DFT results

Task: estimate the r2SCAN meta-GGA result for Hf2TaC2 (C2/c).
Answer: interband contribution to ε2 at 0.5 eV 46, interband contribution to ε2 at 0.75 eV 29, interband contribution to ε2 at 1 eV 23, interband contribution to ε2 at 1.25 eV 18, interband contribution to ε2 at 1.5 eV 16 and interband contribution to ε2 at 2 eV 14

Q: What does r2SCAN meta-GGA give for LaCu₈Zn₄ (I4/mmm, no. 139)?
A: The occupation n_5d per La atom is 2.7, the barycentre of the filled part of the La 5d band referenced to the Fermi energy is -2.47 eV, the occupation n_4f per La atom is 0.2, the barycentre of the filled part of the La 4f band referenced to the Fermi energy is -2.16 eV, the occupation n_3d per Cu atom is 9.8 and the barycentre of the filled part of the Cu 3d band referenced to the Fermi energy is -3.08 eV.

Q: What does r2SCAN+rVV10 give for Cs₂CeIn₂As₄ (C2/m, no. 12)?
A: The formation energy is -0.81 eV/atom.

Task: estimate the r2SCAN meta-GGA result for Sc₁₂ZnAl₃ (P4/mmm, no. 123).
Answer: number of electrons outside the atoms per formula unit 1.71

Task: estimate the r2SCAN+rVV10 result for FePd₂O₆ (P3̄1m, no. 162).
Answer: distance between the nearest iron and oxygen atoms 1.95 Å and distance between the nearest palladium and oxygen atoms 2.00 Å

Q: What does r2SCAN meta-GGA give for ScF3 (Pm-3m)?
A: The distance between the nearest scandium and fluorine atoms is 2.01 Å.

Task: estimate the HSE06 hybrid DFT result for Rb₂NaP (P6₃/mmc, no. 194).
Answer: computed energy gap 0.90 eV

Task: estimate the r2SCAN meta-GGA result for HfZr₂Fe (C2/m, no. 12).
Answer: net magnetization 0.00 Bohr magnetons per atom